DFT results

3C-SiC in F-43m, C-site Gd, charge +3, Gd relaxed off the site
functional: GGA-PBEsol
remark: from a small supercell, whose images affect the defect strongly
d(Gd–Si) for the 2 closest Si neighboring Gd or its starting site: 2.47 angstrom
k_stretch(Gd–Si) for the 2 nearest Si neighbouring Gd or its starting site: 13.5 eV/Å²
d(Gd–C) for the 4 closest C neighboring Gd or its starting site: 2.53 angstrom
k_stretch(Gd–C) for the 4 nearest C neighbouring Gd or its starting site: 2.8 eV/Å²
d(Gd–Si) for the 3rd–4th closest Si atoms among the neighbours of Gd and of its original site: 2.78 angstrom
longitudinal spring constant between gadolinium and its 3rd through 4th nearest silicon atoms among the neighbors of its relaxed and initial positions: 6.5 eV/Å²